Calculated properties

Calculations on monoclinic (NO)(CO2)(BF4) (P21/m, monoclinic) with BSE on r²SCAN yield a X-ray linear dichroism (XLD) at the nitrogen K edge of 26.34 Mb and a BSE core-exciton binding energy of the first N K-edge peak of 8.6 eV. With BSE on r²SCAN, we obtain for hexagonal Zn(NO2)F3 (P63/m, hexagonal) a X-ray linear dichroism (XLD) at the nitrogen K edge of 23.04 Mb and a BSE core-exciton binding energy of the first N K-edge peak of 8.5 eV. With BSE on r²SCAN, we obtain for Al9O12(NO2)F2 (P-1) a X-ray linear dichroism (XLD) at the nitrogen K edge of 22.63 Mb and a BSE core-exciton binding energy of the first N K-edge peak of 7.6 eV. With BSE on r²SCAN, we obtain for monoclinic GeN2S2O8F6 (C2/m, monoclinic) a X-ray linear dichroism (XLD) at the nitrogen K edge of 25.46 Mb and a BSE core-exciton binding energy of the first N K-edge peak of 6.6 eV. Calculations on triclinic nitrosyl hexafluorophosphate (P1, triclinic) with BSE on r²SCAN yield a X-ray linear dichroism (XLD) at the nitrogen K edge of 25.97 Mb and a BSE core-exciton binding energy of the first N K-edge peak of 9.3 eV.